DFT results

With LDA, we obtain for BaSrZn2Si2 (P4mm) a D(E) averaged from about 0.4 eV below to about 0.4 eV above E$_F$ of 0.205 states/eV per atom. With MS2, we obtain for Zr4FeCo (I422) a D(E) averaged from about 0.4 eV below to about 0.4 eV above E$_F$ of 0.969 states/eV per atom. Calculations on ZrTiGe4 (F222) (1 + 1 superlattice) with LDA yield a D(E) averaged from about 0.4 eV below to about 0.4 eV above E$_F$ of 0.385 states/eV per atom. With LDA, we obtain for Ir$_4$ZrY$_3$ (P4/mmm) a D(E) averaged from about 0.4 eV below to about 0.4 eV above E$_F$ of 0.481 states/eV per atom. With HSE06, we obtain for CdCu$_2$AuSc$_4$ (R$\bar{3}$m) a D(E) averaged from about 0.4 eV below to about 0.4 eV above E$_F$ of 0.540 states/eV per atom. With HSE06, we obtain for AlAg$_3$ (Pmmn) a D(E) averaged from about 0.4 eV below to about 0.4 eV above E$_F$ of 0.271 states/eV per atom. Calculations on GaAlNi$_2$Fe$_4$ (P$\bar{4}$m2) (2/2 superlattice) with TPSS yield a D(E) averaged from about 0.4 eV below to about 0.4 eV above E$_F$ of 0.580 states/eV per atom, a spin polarization near the Fermi level of -15.47 % and a maximum spin magnetic moment on a single atom of 2.632 μ_B. With r2SCAN, we obtain for Cu$_3$CoCd$_2$Mg$_2$ (P4/mmm) (2/2 superlattice) a D(E) averaged from about 0.4 eV below to about 0.4 eV above E$_F$ of 0.340 states/eV per atom and a spin polarization near the Fermi level of -14.85 %. With revTPSS, we obtain for MnVTa$_2$ (P4/mmm) a D(E) averaged from about 0.4 eV below to about 0.4 eV above E$_F$ of 0.898 states/eV per atom. With OFR2, we obtain for PtYGe$_2$ (Cmcm) a D(E) averaged from about 0.4 eV below to about 0.4 eV above E$_F$ of 0.326 states/eV per atom. With HSE06, we obtain for IrGe (P6$_3$/mmc) a D(E) averaged from about 0.4 eV below to about 0.4 eV above E$_F$ of 0.283 states/eV per atom. Calculations on Ba2Au2GaSn (Pmc21) (1 + 1 superlattice) with HISS yield a D(E) averaged from about 0.4 eV below to about 0.4 eV above E$_F$ of 0.461 states/eV per atom. Calculations on GaZnPO (Pmc2$_1$) with WC yield a D(E) averaged from about 0.4 eV below to about 0.4 eV above E$_F$ of 0.130 states/eV per atom. With LDA, we obtain for PdPtHf$_6$ (Pm$\bar{3}$) a D(E) averaged from about 0.4 eV below to about 0.4 eV above E$_F$ of 1.075 states/eV per atom. With r2SCAN, we obtain for In$_4$TeS (C2/m) (2/2 superlattice) a D(E) averaged from about 0.4 eV below to about 0.4 eV above E$_F$ of 0.285 states/eV per atom. With revTPSS, we obtain for ordered Zr₀.₅Ti₀.₅Te₀.₂₅S₀.₂₅Se₁.₅ (Pm) ((1+1) SL) a D(E) averaged from about 0.4 eV below to about 0.4 eV above E$_F$ of 0.378 states/eV per atom.